With r²SCAN on HSE06 geometries, we obtain for the complex formed by a substitutional carbon impurity at the oxygen site and a substitutional carbon impurity at the oxygen site in m-HfO₂ (charge -1, spin 1/2, on the O site with 4 Hf at a mean 2.20 Å and the O site with 3 Hf at a mean 2.08 Å, about C1 symmetry, nucleus: Hf with 5 O at 2.03 to 2.46 Å and 2 C at 2.12 to 2.17 Å, 2.17 Å from the atom with the most spin) (remark: hardly checked against measurements for such a metal; the orbital term is left out, and may be large; the isotropic part lacks core polarization) a ¹⁷⁷Hf isotropic hyperfine parameter a_iso of -16.3 MHz and an axial part (A∥ − A_iso)/2 of the ¹⁷⁷Hf hyperfine tensor of -0.46 MHz.